DFT results

r2SCAN predicts that NaFe4S2 (space group P42/mnm, #136) has a net magnetic moment of 1.6 μB/atom.